rev-vdW-DF2 gives Co on 1L 1T-SnS₂ (one adsorbed atom) (remark: the same calculation in r2SCAN+rVV10 missed its lab check on metal adatoms) an adsorption energy from the free atom (negative if bound) of -4.508 eV. r²SCAN+rVV10 gives a single Ru adatom on Ru(0001) with a 3:1 Ru:Ga mixed surface layer (remark: this method missed its lab check on metal adatoms; functionals disagree on its spin; the slab's magnetism may be an artefact; the added element's arrangement is assumed) an adsorption energy from the free atom (negative if bound) of -4.893 eV. DFT-PBEsol gives a single Mo adatom on W(100) (remark: the same calculation in r2SCAN+rVV10 missed its lab check on metal adatoms) an adsorption energy from the free atom (negative if bound) of -7.186 eV. DFT-PBEsol gives C_1 on Ag(111) (remark: not checked against measurements) an adsorption energy from the free atom (negative if bound) of -3.909 eV.